Computed values

* indium zinc oxide (amorphous, 2 In per 1 Zn), O atom (bonded to 3 In and 1 Zn; 3.57 Å from the defect) (the higher in coupling of 2 such) at an O vacancy (charge +2; the missing O was bonded to 3 In; nearest metals In at 2.0 Å, In at 2.5 Å, In at 3.4 Å, In at 3.5 Å and In at 3.7 Å): LAK on r2SCAN geometries (remark: such values missed their lab check; a learned potential made the glass) quadrupole coupling C_Q of ¹⁷O 3.36 MHz
* Cl/Al(110) at a coverage of 2.2 atoms/nm², recoil ejection of Cl from the surface, topmost Cl, bonded to 1 surface Al atom, initial velocity along the outward normal, 0.90 nm² supercell, T = 0 K: r2SCAN+rVV10 on r2SCAN geometries (remark: the same calculation in r2SCAN missed its lab check on differences between elements' cohesive energies) frozen-atom removal energy (to take neutral Cl far away with every atom frozen) 3.88 eV